The etch step (*Si)2(*SiF)SiF + Cl2(g) → (*Si)2SiClF + *SiClF (Cl2 breaking the Si-Si dimer bond) on Si(100)-(2×1), with one F on each dimer atom (1.18 nm² cell) was studied in r2SCAN+rVV10 (remark: so low a frequency is only rough), where its transition-state imaginary frequency ν‡ (lower limit) equals 94 cm-1.
Within r2SCAN+rVV10, the etch step *Ga + *NH2 + HCl(g) + H2O(g) → *Ga-Cl + H2O(g) + NH3(g) (HCl turning NH2 into NH3, with H2O as the proton's relay) on GaN(10-10) surface with one NH2 on every surface Ga atom and one H on every surface N atom (supercell cross-section 0.99 nm²) (remark: the saddle covers only a later part of the step; so low a frequency is only rough) is found to have a transition-state imaginary frequency ν‡ (lower limit) of 110 cm-1.
The reaction O-H* + SiMe3(NHSiMe3) → O-SiMe3* + SiMe3(NH2) (first ligand exchange) on OH-terminated amorphous InGaZnO4 (6.9 OH nm⁻²) (slab area 1.16 nm² per cell) was studied in r2SCAN+rVV10 (remark: one patch of a glass that a learned potential made; so low a frequency is only rough), where its transition-state ν_imag (lower bound) equals 83 cm-1.
Within r2SCAN+rVV10, the reaction O-H* + Si2Cl6 → O-Si(SiCl3)Cl2* + HCl (first ligand exchange; SiCl3 = trichlorosilyl) on hydroxylated α-Al2O3 (0001) with terminal and bridging OH densities of 5.1 and 5.1 nm⁻² respectively (slab area 1.37 nm² per cell) (remark: so low a frequency is only rough) is found to have a transition-state ν_imag (lower bound) of 87 cm-1.
Within r2SCAN+rVV10, the etch step (*Ge)(*GeH)2Ge(OH) + H2O(g) + H2O(g) → (*Ge)(*GeH)Ge(OH)2 + *GeH2 + H2O(g) (H2O breaking the Ge-Ge chain bond, with a second H2O as the proton's relay) on slab of Ge(110) whose top-layer atoms are each capped with one H (supercell cross-section 1.36 nm²) is found to have a transition-state imaginary frequency ν‡ (lower limit) of 706 cm-1.
Within r2SCAN+rVV10, the etch step (*GeH)(*Si)2Si(OH) + HCl(g) → (*GeH)(*Si)2SiCl + H2O(g) (HCl replacing OH) on Si0.5Ge0.5(100) with Si–OH and Ge–H on every dimer, alternating between the two sides of the row (initial coordination shell of Si: O at 1.66 Å, two Si at 2.35 and 2.36 Å, Ge at 2.47 Å, rupture of the 1.66 Å bond, supercell area 1.22 nm²) (remark: one random arrangement of the alloy; so low a frequency is only rough) is found to have a transition-state imaginary frequency ν‡ (lower limit) of 58 cm-1.